Simulation summary

r²SCAN with HSE06 band edges predicts that Sb_Te in hexagonal BaGeTeO6 (P-6c2) (defect formation energy minimized over growth conditions) (remark: further charges may be stable) has a formation energy with the Fermi level at midgap of 0.96 eV.